r2SCAN run on CeMgN2 (space group R-3m) finished: mean sound velocity (Debye average) = 3.50 km s⁻¹, fastest elastic wave speed in any crystal direction = 7.10 km s⁻¹, lowest elastic wave velocity along any direction = 2.23 km s⁻¹, polycrystalline acoustic impedance = 36.0 MRayl, minimum lattice thermal conductivity at 300 K (Cahill model) = 1.05 W m⁻¹ K⁻¹
r2SCAN+rVV10 run on Tl3BS3 (space group P21/m) finished: mean sound velocity (Debye average) = 1.24 km s⁻¹, fastest elastic wave speed in any crystal direction = 2.58 km s⁻¹, lowest elastic wave velocity along any direction = 0.82 km s⁻¹, polycrystalline acoustic impedance = 15.7 MRayl, minimum lattice thermal conductivity at 300 K (Cahill model) = 0.29 W m⁻¹ K⁻¹
r2SCAN run on Zr5Sb4 (space group P63/mcm) (remark: metallic, and in good metals electrons carry most of the heat) finished: mean sound velocity (Debye average) = 2.84 km s⁻¹, fastest elastic wave speed in any crystal direction = 5.06 km s⁻¹, lowest elastic wave velocity along any direction = 2.29 km s⁻¹, polycrystalline acoustic impedance = 37.5 MRayl, minimum lattice thermal conductivity at 300 K (Cahill model) = 0.65 W m⁻¹ K⁻¹
r2SCAN run on AgCu7P8N16 (space group I-4) finished: mean sound velocity (Debye average) = 4.80 km s⁻¹, fastest elastic wave speed in any crystal direction = 8.41 km s⁻¹, lowest elastic wave velocity along any direction = 3.69 km s⁻¹, polycrystalline acoustic impedance = 43.6 MRayl, minimum lattice thermal conductivity at 300 K (Cahill model) = 1.49 W m⁻¹ K⁻¹
r2SCAN run on scheelite-type barium tungstate (space group I41/a) finished: mean sound velocity (Debye average) = 2.26 km s⁻¹, fastest elastic wave speed in any crystal direction = 4.36 km s⁻¹, lowest elastic wave velocity along any direction = 1.53 km s⁻¹, polycrystalline acoustic impedance = 25.0 MRayl, minimum lattice thermal conductivity at 300 K (Cahill model) = 0.64 W m⁻¹ K⁻¹
r2SCAN run on MoAl4 (space group Cm) (remark: metallic, and in good metals electrons carry most of the heat) finished: mean sound velocity (Debye average) = 4.79 km s⁻¹, fastest elastic wave speed in any crystal direction = 8.01 km s⁻¹, lowest elastic wave velocity along any direction = 3.76 km s⁻¹, polycrystalline acoustic impedance = 31.1 MRayl, minimum lattice thermal conductivity at 300 K (Cahill model) = 1.15 W m⁻¹ K⁻¹
r2SCAN+U run on Ba16Sc7TiMo8O48 (space group Fmm2) finished: mean sound velocity (Debye average) = 4.31 km s⁻¹, fastest elastic wave speed in any crystal direction = 6.89 km s⁻¹, lowest elastic wave velocity along any direction = 3.74 km s⁻¹, polycrystalline acoustic impedance = 41.6 MRayl, minimum lattice thermal conductivity at 300 K (Cahill model) = 1.16 W m⁻¹ K⁻¹